We ran r²SCAN+rVV10 with HSE06 band edges on Pnma SrZnO2(001) on R-3 CaSnO3(0001) and found that its valence band offset E_v(film) − E_v(substrate) is 0.695 eV and its conduction band offset E_c(film) − E_c(substrate) is -0.253 eV.